First-principles data

Q: What does r2SCAN+rVV10 give for a Cl atom (bonded to Al; Cl-Al 2.07 Å) of intact adsorbed AlCl3 on Si(100)-(2×1), with one F on each dimer atom (coverage 0.85 per nm²) (remark: at best metastable, as a reacted form is lower)?
A: The Δz above the uppermost heavy atom of the adsorbate-free surface is 3.0 Å.

Task: estimate the r2SCAN+rVV10 result for a C atom (bonded to 3 F and C; C-F 1.33 to 1.37 Å, C-C 1.52 Å) of intact adsorbed hexafluoroacetylacetone (enol) on fluorinated m-HfO2(001) with 7.6 bridging F/nm² (0.95 nm⁻² coverage) (remark: one of several forms of this termination; the surface is metastable, as it has a lower form; at best metastable, as a reacted form is lower).
Answer: Δz above the uppermost heavy atom of the adsorbate-free surface 2.2 Å

Task: estimate the r2SCAN+rVV10 result for a Cl atom (in Cl2Si; bonded to Si, and to Al of the surface; Cl-Si 2.17 Å, Cl-surface Al 2.39 Å) of the adsorbed product of the step SiCl3* → SiCl2* + Cl* (earlier: Si2Cl6 dissociates at its bond to SiCl3; SiCl3 = trichlorosilyl) on bare α-Al2O3 (0001) substrate (0.73 nm⁻² coverage) (remark: the product may have lower forms).
Answer: Δz above the uppermost heavy atom of the adsorbate-free surface 2.4 Å

Q: What does r2SCAN+rVV10 give for an O atom (in ClMoO2; bonded to Mo, and to Ti of the surface) of the adsorbed product of the step O-H* + MoO2Cl2 → O-MoO2Cl* + HCl on surface-hydroxylated anatase TiO2(001) (4.7 OH_t/nm²) (0.78 nm⁻² coverage) (remark: the real surface's full reconstruction is left out; the product may have lower forms)?
A: The Δz above the uppermost heavy atom of the adsorbate-free surface is 0.4 Å.

Q: What does r2SCAN+rVV10 give for a Cl atom (in Cl5W; bonded to W; Cl-W 2.27 Å; one of 2 alike) of reacted WCl6 (split into Cl5W (on Co and Si) and Cl (on Si)) on clean CoSi2(111) with the surface stacking sequence Si/Co/Si (0.91 nm⁻² coverage) (remark: other products may be lower)?
A: The Δz above the uppermost heavy atom of the adsorbate-free surface is 2.6 Å.